DFT results

compound; symmetry; system; theory; remark; result
Zr7Mo intermetallic; I4/mmm; -; EAM (force field); without LO-TO splitting; highest zone-center phonon frequency 205 cm⁻¹
BaPbSn2O6; Pmm2; -4.5% biaxial strain in the (010) plane, other dimensions held; r2SCAN; -; "mean distance to the nearest neighbour 2.125 Å; shortest distance from Pb to its first shell of neighbours 2.596 Å; longest distance from Pb to its first shell of neighbours 2.672 Å"